We ran r2SCAN on the V_Ca-V_F complex in cubic CaF2 (net charge -1 e) and found that its 3-atom average of the Ca net atomic charge (Bader) at 4.0 Å from the defect center is 1.69 e and its QTAIM charge of a single Ca atom 4.8 Å away from the defect centre is 1.69 e.